Computed values

Crystal & System & Method & Remark & Segregation energy relative to a substitutional site in bulk Rh (negative = favorable segregation) [eV] \\
\hline
W impurity at the Σ9 (114)[1-10] symmetric tilt grain boundary in face-centered cubic Rh & substituting on the most open Rh site, one solute atom per 1.23 nm² & DFT (r2SCAN) & this method missed its lab check & -0.03 \\